Simulation summary

- amorphous Si$_{3}$N$_{4}$ film surface with NH$_{2}$ and NH site densities of 4.3 and 4.3 nm⁻², respectively, tetrakis(dimethylamido)hafnium adsorbed on a full inhibitor layer of 2,2,6,6-tetramethyl-3,5-heptanedione (enol) (bound by Hthd + NH2* → C11H19O2* + NH3; 1.7 per nm²), less one molecule per cell,, 1.16 nm² cell: ωB97M-V//r2SCAN+rVV10 (remark: not checked against measurements; one patch of a glass that a learned potential made; the reference layer relaxed to a lower form; the slab has a lower form) non-dissociative adsorption energy (negative if bound) -1.18 eV
- bare Cu(111), RuO4 adsorbed on a full inhibitor layer of (dimethylamino)dimethyl(octyl)silane (bound by SiMe2(nOct)(NMe2) → SiC12H28N* + ½ H2; 1.3 per nm²), less one molecule per cell,, 1.48 nm² cell: rev-vdW-DF2//r2SCAN+rVV10 (remark: not checked against measurements) non-dissociative adsorption energy (negative if bound) -2.89 eV